AlCl adsorbed on Al/Cu-terminated θ-CuAl2(101) by optB88-vdW//rev-vdW-DF2 (remark: the same calculation in rev-vdW-DF2 missed its lab check) → adsorption energy (negative if bound) -1.80 eV, formation energy (against Al(s), HCl(g) and H2(g)) -1.60 eV
reaction Ru(hfac)2(CO)2* → Ru(hfac)(CO)2* + hfac* on Ru(0001) precovered with 5.0 O per nm², 1.59 nm² cell, hfac: hexafluoroacetylacetonate by harmonic transition-state theory on optB88-vdW//rev-vdW-DF2 (remark: the same calculation in rev-vdW-DF2 missed its lab check on clean surfaces' barriers; the barrier may be too high, as the path starts above the reactants' lowest state; any barrier to entering the layer is left out; DFT didn't follow the whole path; may be too fast, as any rise to the separated fragments isn't counted) → log10 of the reaction probability per collision from the gas (300 °C, if the layer doesn't block it) 0.0
amorphous InGaZnO_x (In/Ga/Zn molar ratio 3/2/1), O atom (bonded to 2 In and 2 Ga at 2.10 to 2.32 Å), defect-free, quenched sample 5 by HSE06 on r²SCAN geometries (remark: such values missed their lab check; a learned potential made the glass) → quadrupole coupling C_Q of ¹⁷O 2.54 MHz
Pb on Ga's site in free-standing monolayer GaSe by rev-vdW-DF2 (remark: a lower bound, as the guest's own compounds aren't counted; not checked against measurements) → formation energy when neutral (Ga-rich, with Pb from fcc Pb) 1.71 eV, formation energy when neutral (Se-rich, with Pb from fcc Pb) 0.65 eV
gaseous COBr, name: bromooxocarbon by binary-encounter-Bethe (BEB) theory on G0W0 levels//ωB97X-D3(BJ) (remark: not checked against measurements) → total electron-impact ionization cross section at 12 eV 0.231 Å², total electron-impact ionization cross section at 15 eV 1.12 Å², total electron-impact ionization cross section at 20 eV 2.64 Å², total electron-impact ionization cross section at 30 eV 4.91 Å², total electron-impact ionization cross section at 50 eV 6.73 Å², total electron-impact ionization cross section at 70 eV 7.11 Å²
a shorted capacitor of wurtzite Al0.67Sc0.33N (0001) between Ti-ended TiN(111) electrodes, 8 cation planes thick, ordered alloy with zigzag chains of the rarer cation, rock-salt TiN strained to fit the film, single domain, with 1/3 F added for each outermost cation at its top interface, polarized toward the top interface, at the interface that the polarization points toward by r²SCAN+rVV10 (remark: not checked against measurements; the electrode is strained by up to 5.6%) → areal density of contacts from the film's Al to the electrode's Ti 10.9 per nm², shortest length of contacts from the film's Al to the electrode's Ti 3.25 Å, mean length of contacts from the film's Al to the electrode's Ti 3.25 Å
rhombohedral BaTiO<sub>3</sub>, Ag on the Ti site by DD-RSH-CAM (remark: less sure for a partly filled d or f shell) → transition level above valence band (-1/-2) 1.57 eV, transition level below conduction band (-1/-2) 3.62 eV, transition level above valence band (-2/-3) 2.30 eV, transition level below conduction band (-2/-3) 2.90 eV
gaseous P(NMe2)3, name: tris(dimethylamino)phosphine by G0W0@ωB97X-D3(BJ)//ωB97X-D3(BJ) → binding energy of occupied level 13 (counted from the highest, with levels of like energy grouped) 15.2 eV, binding energy of occupied level 14 (counted from the highest, with levels of like energy grouped) 15.7 eV, binding energy of occupied level 15 (counted from the highest, with levels of like energy grouped) 16.3 eV, binding energy of occupied level 16 (counted from the highest, with levels of like energy grouped) 16.3 eV, binding energy of occupied level 17 (counted from the highest, with levels of like energy grouped) 17.9 eV
clean (100) facet of the cubic polymorph of TaN (distorted structure), N atom (bonded to 2 C and Zr, and to Ta of the surface; N-C 1.47 Å, N-Zr 2.40 Å, N-surface Ta 2.31 Å; one of 2 alike) of intact adsorbed ZrCp(NMe2)3, coverage 0.65 per nm² by r²SCAN on r²SCAN+rVV10 geometries (remark: the thin slab distorts; the surface is metastable, as it has a lower form) → Bader charge of N (ground state) -1.26 e, Bader charge of N (with the core hole, counting its charge) -1.20 e, adsorbate's gain of Bader electrons with the core hole (which overstates the charge transfer) 0.66
vapor-phase conversion of IrH(PF<sub>3</sub>)<sub>3</sub> into IrH<sub>2</sub>(SiH<sub>3</sub>)(PF<sub>3</sub>)<sub>3</sub> via SiH<sub>4</sub> oxidative addition by PBE0-D3(BJ)//ωB97X-D3(BJ) (remark: the same calculation in ωB97M-V missed its lab check on transition metals' reaction enthalpies) → reaction enthalpy at 298 K -158.6 kJ/mol
clean GaN(10-10), reaction GeH4(g) → GeH3* + H* (dissociative adsorption; GeH3 goes to the N atom and H to the Ga atom) at two top atoms that face each other across a trough (bare Ga and bare N), 1.32 nm² cell by rev-vdW-DF2//r²SCAN+rVV10 (remark: r2SCAN+rVV10 missed its lab check on barriers) → activation barrier (from the adsorbed state) 0.31 eV, transition-state energy (relative to the separated reactants) -0.11 eV, reverse barrier 1.06 eV
a shorted capacitor of polar (Pca21) Hf0.5Zr0.5O2 (001) between RuAl(110) electrodes, 8 cation planes thick, ordered alloy, CsCl-type RuAl strained to fit the film, abrupt single-domain model, polarization counted from cubic fluorite, with 1/2 O added and 1/2 H added for each outermost cation at its top interface, polarized away from the top interface, planes counted from the interface that the polarization points away from by r²SCAN+rVV10 (remark: not checked against measurements) → density of states at the Fermi level in cation plane 1 0.022 per eV per cation, density of states at the Fermi level in cation plane 2 0.0016 per eV per cation, density of states at the Fermi level in cation plane 3 9.8e-05 per eV per cation, density of states at the Fermi level in cation plane 4 8.7e-06 per eV per cation, density of states at the Fermi level in cation plane 5 4.2e-05 per eV per cation, density of states at the Fermi level in cation plane 6 0.00045 per eV per cation